transition-state theory on rev-vdW-DF2//r²SCAN+rVV10 gives the reaction Mo(PhEt)2 → Mo(PhEt)* + PhEt* (Mo(PhEt)2 = bis(ethylbenzene)molybdenum) at a full inhibitor layer of aniline (bound by aniline → C6H6N* + ½ H2; 4.5 per nm²), less one molecule per cell, on bare TiN(100) (1.78 nm² cell, gas at 10 Pa) (remark: not checked against measurements; from a constrained structure, not a true saddle; with estimated vibrations) a log10 of the rate constant of the reaction from the adsorbed state in s⁻¹ (250 °C) of -38.0.
transition-state theory on optB88-vdW//r²SCAN+rVV10 gives the reaction Ru(tmm)(CO)3 → Ru(tmm)(CO)2* + CO (Ru(tmm)(CO)3 = tricarbonyl(trimethylenemethane)ruthenium) at a full inhibitor layer of acetic acid (bound by AcOH + OH* → C2H3O2* + H2O; 5.4 per nm²) on a-Al$_2$O$_3$ slab with 7.2 surface OH per nm² (A = 1.11 nm², P = 10 Pa) (remark: not checked against measurements; a higher saddle may lie on the way; a surface atom is drawn up, over an unknown barrier; an unconfirmed saddle; one patch of a glass that a learned potential made; the reference layer relaxed to a lower form; the slab has a lower form; with estimated vibrations) a log10 of the rate constant of the reaction from the adsorbed state in s⁻¹ (250 °C) of -15.2.
transition-state theory on ωB97M-V//r²SCAN+rVV10 gives the reaction aniline → NHPh* + H* (by N-H scission, opening one of the surface's Si-O bonds) on SiO$_2$(101) (α-cristobalite, 4.9 surface Cl/nm²) (A = 1.63 nm², P = 10 Pa) (remark: r2SCAN+rVV10 missed its lab check on sticking probabilities; with estimated vibrations) a log10 of the rate constant of the reaction from the adsorbed state in s⁻¹ (250 °C) of -6.0.
transition-state theory on optB88-vdW//r²SCAN+rVV10 predicts that the reaction [C3H7O]* + HfCp(NMe2)3 → NMe2* + [C3H7O]Hf(C5H5)(NMe2)2 (HfCp(NMe2)3 = (cyclopentadienyl)tris(dimethylamido)hafnium) at a full inhibitor layer of isopropanol (bound by iPrOH → C3H7O* + ½ H2; 4.0 per nm²) on W(110) (clean surface) (A = 1.48 nm², P = 10 Pa) (remark: not checked against measurements; a structure isn't fully relaxed; an inhibitor lifts off the surface, over an unknown barrier; an upper limit; from a constrained structure, not a true saddle; the true top may be higher; with estimated vibrations) has a log10 of the rate constant of the reaction from the adsorbed state in s⁻¹ (250 °C) of -13.6.
transition-state theory on rev-vdW-DF2//r²SCAN+rVV10 gives the reaction N-H* + HfCp(NMe2)3 → N-Hf(C5H5)(NMe2)2* + HNMe2 (HfCp(NMe2)3 = (cyclopentadienyl)tris(dimethylamido)hafnium) at a full inhibitor layer of pivalic acid (bound by tBuCOOH + NH2* → C5H9O2* + NH3; 3.4 per nm²) on a-Si$_3$N$_4$ with an areal density of 4.3 per nm² for NH$_2$ and 4.3 per nm² for NH (A = 1.16 nm², P = 10 Pa) (remark: not checked against measurements; from a constrained structure, not a true saddle; its edge-sharing tetrahedra may be unusually reactive; one patch of a glass that a learned potential made; the slab has a lower form; with estimated vibrations) a log10 of the rate constant of the reaction from the adsorbed state in s⁻¹ (250 °C) of -89.9.
transition-state theory on optB88-vdW//r²SCAN+rVV10 gives the reaction [C2H5O]* + Hf(NMe2)4 → NMe2* + [C2H5O]Hf(NMe2)3 (Hf(NMe2)4 = tetrakis(dimethylamido)hafnium) at a full inhibitor layer of ethanol (bound by EtOH → C2H5O* + ½ H2; 5.4 per nm²), less one molecule per cell, on bare Co(0001) (1.47 nm² cell, gas at 10 Pa) (remark: not checked against measurements; an unconfirmed saddle; the reference layer relaxed to a lower form; with estimated vibrations) a log10 of the rate constant of the reaction from the adsorbed state in s⁻¹ (250 °C) of -6.3.
transition-state theory on optB88-vdW//r²SCAN+rVV10 gives the reaction [C4H7O]* + Ru(EtCp)2 → EtCp* + [C4H7O]Ru(EtCp)* (Ru(EtCp)2 = bis(ethylcyclopentadienyl)ruthenium) at a full inhibitor layer of butanal (bound by butanal → C4H7O* + ½ H2; 5.9 per nm²), less one molecule per cell, on Mo(110) (clean surface) (A = 1.54 nm², P = 10 Pa) (remark: not checked against measurements; from a constrained structure, not a true saddle; with estimated vibrations) a log10 of the rate constant of the reaction from the adsorbed state in s⁻¹ (250 °C) of -44.9.
transition-state theory on ωB97M-V//r²SCAN+rVV10 gives the reaction N-H* + Hf(NEtMe)4 → N-Hf(NEtMe)3* + HNEtMe (Hf(NEtMe)4 = tetrakis(ethylmethylamido)hafnium) on amorphous Si$_2$N$_2$O (1.7 NH$_2$/nm², 3.4 OH/nm², 3.4 NH/nm²) (A = 1.18 nm², P = 10 Pa) (remark: r2SCAN+rVV10 missed its lab check on sticking probabilities; crowded by its periodic images; its edge-sharing tetrahedra may be unusually reactive; one patch of a glass that a learned potential made; the slab has a lower form; with estimated vibrations) a log10 of the rate constant of the reaction from the adsorbed state in s⁻¹ (250 °C) of 4.5.
transition-state theory on rev-vdW-DF2//r²SCAN+rVV10 predicts that the reaction [C2H3O2]* + RuCpEt(CO)2 → [C2H3O2]Ru(C5H5)Et(CO)* + CO (RuCpEt(CO)2 = dicarbonyl(cyclopentadienyl)(ethyl)ruthenium) at a full inhibitor layer of acetic acid (bound by AcOH → C2H3O2* + ½ H2; 7.6 per nm²), less one molecule per cell, on bare Ru(0001) (1.57 nm² cell, gas at 10 Pa) (remark: not checked against measurements; from a constrained structure, not a true saddle; with estimated vibrations) has a log10 of the rate constant of the reaction from the adsorbed state in s⁻¹ (250 °C) of -16.5.
transition-state theory on ωB97M-V//r²SCAN+rVV10 predicts that the reaction O-H* + Hf(NEtMe)4 → O-Hf(NEtMe)3* + HNEtMe (Hf(NEtMe)4 = tetrakis(ethylmethylamido)hafnium) at a full inhibitor layer of butanethiol (bound by BuSH + OH* → C4H9S* + H2O; 3.3 per nm²) on amorphous HfO2 with 6.7 OH per nm² (1.19 nm² cell, gas at 10 Pa) (remark: not checked against measurements; from a constrained structure, not a true saddle; one patch of a glass that a learned potential made; with estimated vibrations) has a log10 of the rate constant of the reaction from the adsorbed state in s⁻¹ (250 °C) of -4.7.
transition-state theory on rev-vdW-DF2//r²SCAN+rVV10 gives the reaction [C6H5N]H* + HfCl4 → [C6H5N]HfCl3* + HCl at a full inhibitor layer of aniline (bound by aniline + OH* → C6H6N* + H2O; 2.3 per nm²), less one molecule per cell, on hydroxylated monoclinic ZrO$_2$($\bar{1}$11) with 4.5 bridging OH nm⁻² (A = 1.33 nm², P = 10 Pa) (remark: not checked against measurements; a higher saddle may lie on the way; from a constrained structure, not a true saddle; with estimated vibrations) a log10 of the rate constant of the reaction from the adsorbed state in s⁻¹ (250 °C) of -1.0.
transition-state theory on rev-vdW-DF2//r²SCAN+rVV10 gives the reaction MoCl5 → MoCl4* + Cl* at a full inhibitor layer of (dimethylamino)trimethylsilane (bound by SiMe3(NMe2) + H* → SiC3H9* + C2H7N; 3.4 per nm²) on amorphous TiO2 with 4.1 OH per nm² (1.46 nm² cell, gas at 10 Pa) (remark: not checked against measurements; from a constrained structure, not a true saddle; one patch of a glass that a learned potential made; the top may be a constrained point on the way into the layer; with estimated vibrations) a log10 of the rate constant of the reaction from the adsorbed state in s⁻¹ (400 °C) of 5.7.